Computed values

When positive charge carriers (holes) in CuZn2AlS4 (I-42m, No. 121) is calculated with r²SCAN + SOC, the Seebeck coefficient at 300 K (doping 1e+18 per cm³) is 582 μV/K, the Seebeck coefficient at 300 K (doping 1e+19 per cm³) is 388 μV/K, the Seebeck coefficient at 300 K (doping 1e+20 per cm³) is 218 μV/K and the Seebeck coefficient at 300 K (doping 1e+21 per cm³) is 111 μV/K.

We ran r²SCAN + SOC on n-type conduction in ordered Mg0.5Hg0.25Zn0.25Se (I-42m, No. 121) and found that its Seebeck coefficient at 300 K (doping 1e+18 per cm³) is -259 μV/K, its Seebeck coefficient at 300 K (doping 1e+19 per cm³) is -98 μV/K and its Seebeck coefficient at 300 K (doping 1e+20 per cm³) is -27 μV/K.

We ran HSE06 + SOC on n-type conduction in bismuth pyrotitanate (C2/m, No. 12) and found that its Seebeck coefficient at 300 K (doping 1e+18 per cm³) is -475 μV/K, its Seebeck coefficient at 300 K (doping 1e+19 per cm³) is -280 μV/K, its Seebeck coefficient at 300 K (doping 1e+20 per cm³) is -113 μV/K and its Seebeck coefficient at 300 K (doping 1e+21 per cm³) is -46 μV/K.

We ran HSE06 + SOC on electrons in SrIr2B2 (Fddd) and found that its Seebeck coefficient at 300 K (doping 1e+18 per cm³) is 7 μV/K, its Seebeck coefficient at 300 K (doping 1e+19 per cm³) is 7 μV/K, its Seebeck coefficient at 300 K (doping 1e+20 per cm³) is 6 μV/K and its Seebeck coefficient at 300 K (doping 1e+21 per cm³) is 1 μV/K.

We ran r²SCAN + SOC on positive charge carriers (holes) in Ba3V2S8 (R-3m, No. 166) and found that its Seebeck coefficient at 300 K (doping 1e+18 per cm³) is 528 μV/K, its Seebeck coefficient at 300 K (doping 1e+19 per cm³) is 331 μV/K, its Seebeck coefficient at 300 K (doping 1e+20 per cm³) is 151 μV/K and its Seebeck coefficient at 300 K (doping 1e+21 per cm³) is 82 μV/K.

When holes in LaAgMo2O8 (I-4) is calculated with HSE06 + SOC (remark: The holes are so heavy that they may hop rather than move in bands, which the calculation assumes), the Seebeck coefficient at 300 K (doping 1e+18 per cm³) is 734 μV/K, the Seebeck coefficient at 300 K (doping 1e+19 per cm³) is 536 μV/K, the Seebeck coefficient at 300 K (doping 1e+20 per cm³) is 339 μV/K and the Seebeck coefficient at 300 K (doping 1e+21 per cm³) is 152 μV/K.

We ran HSE06 + SOC on n-type conduction in PtSiSb (Pbca, No. 61) and found that its Seebeck coefficient at 300 K (doping 1e+18 per cm³) is -490 μV/K, its Seebeck coefficient at 300 K (doping 1e+19 per cm³) is -293 μV/K, its Seebeck coefficient at 300 K (doping 1e+20 per cm³) is -106 μV/K and its Seebeck coefficient at 300 K (doping 1e+21 per cm³) is -48 μV/K.

When positive charge carriers (holes) in thallium chlorate (R3m, No. 160) is calculated with HSE06 + SOC, the Seebeck coefficient at 300 K (doping 1e+18 per cm³) is 693 μV/K, the Seebeck coefficient at 300 K (doping 1e+19 per cm³) is 496 μV/K, the Seebeck coefficient at 300 K (doping 1e+20 per cm³) is 303 μV/K and the Seebeck coefficient at 300 K (doping 1e+21 per cm³) is 149 μV/K.

When n-type conduction in BaPdTe (I4_1md, No. 109) is calculated with r²SCAN + SOC (remark: The undoped crystal's own electrons and holes change the coefficient by 10 μV/K or more up to 10¹⁸ per cm³ at 600 K and up to 10¹⁹ at 900 K, and the second set's often at heavier doping and lower temperature too. Those values, of which some even have their sign reversed, hang on the gap, and on giving electrons and holes the same relaxation time. r2SCAN usually makes a gap too narrow. HSE06 gives these bands a gap of 1.08 eV), the Seebeck coefficient at 300 K (doping 1e+18 per cm³) is -397 μV/K, the Seebeck coefficient at 300 K (doping 1e+19 per cm³) is -256 μV/K, the Seebeck coefficient at 300 K (doping 1e+20 per cm³) is -204 μV/K and the Seebeck coefficient at 300 K (doping 1e+21 per cm³) is -112 μV/K.

We ran r²SCAN + SOC on positive charge carriers (holes) in Sr3Mo2N6 (Imm2, No. 44) (remark: The undoped crystal's own electrons and holes change the coefficient by 10 μV/K or more up to 10¹⁸ per cm³ at 900 K, and the second set's often at heavier doping and lower temperature too. Those values hang on the gap, and on giving electrons and holes the same relaxation time. r2SCAN usually makes a gap too narrow. HSE06 gives these bands a gap of 2.00 eV) and found that its Seebeck coefficient at 300 K (doping 1e+18 per cm³) is 657 μV/K, its Seebeck coefficient at 300 K (doping 1e+19 per cm³) is 458 μV/K, its Seebeck coefficient at 300 K (doping 1e+20 per cm³) is 261 μV/K and its Seebeck coefficient at 300 K (doping 1e+21 per cm³) is 83 μV/K.

We ran HSE06 + SOC on holes in Cs3(B12H12)Cl (R-3m) and found that its Seebeck coefficient at 300 K (doping 1e+18 per cm³) is 768 μV/K, its Seebeck coefficient at 300 K (doping 1e+19 per cm³) is 570 μV/K, its Seebeck coefficient at 300 K (doping 1e+20 per cm³) is 371 μV/K and its Seebeck coefficient at 300 K (doping 1e+21 per cm³) is 175 μV/K.

When holes in BaAl2O(BO3)2 (R32) is calculated with r²SCAN + SOC (remark: The holes are so heavy that they may hop rather than move in bands, which the calculation assumes), the Seebeck coefficient at 300 K (doping 1e+18 per cm³) is 801 μV/K, the Seebeck coefficient at 300 K (doping 1e+19 per cm³) is 602 μV/K, the Seebeck coefficient at 300 K (doping 1e+20 per cm³) is 404 μV/K and the Seebeck coefficient at 300 K (doping 1e+21 per cm³) is 203 μV/K.